compound & symmetry & system & theory & formation energy [eV] \\
\hline
YSc4CuS8 & R3m & neutral sulfur monovacancy (V(S)) (next to 4 Sc), 28-atom host supercell, chemical potentials taken from the elemental phases & DFT (PBEsol) & 4.4 \\